Simulation summary

An added O atom (bonded to 1 As at 1.79 Å and 1 In at 2.08 Å with an angle of 125°; 1.5 Å into the In0.5Ga0.5As from the interface) at an As dangling bond (backed by one As, one Ga and one In) with O in place of the As (charge 0; 1.5 Å into the In0.5Ga0.5As from the interface) in a stack of Al2O3 on the As-terminated (001) face of In0.5Ga0.5As was studied in HSE06 ΔSCF (remark: atoms' shifts narrowly missed their lab check; one small model of the interface; the alloy is an ordered stand-in; includes this model's interface dipole), where its O 1s chemical shift from the average binding energy in the bulk-like region of the amorphous Al2O3 in the absence of the defect equals -3.12 eV.
An O atom (in CH3O3S; bonded to S; accepting an H bond from O; one of 2 alike) of the adsorbed product of the step OH* + MeSO3H → O3SMe* + H2O on hydroxylated (010) face of beta-Ga2O3 bearing 5.8 terminal and 5.8 bridging OH groups per square nanometer (surface coverage 0.73 nm⁻²) was studied in PBEsol ΔSCF on r2SCAN+rVV10 geometries (remark: not checked against measurements; the product may have lower forms), where its O 1s binding energy shift relative to O bonded to S in gas-phase methanesulfonic acid equals -1.59 eV.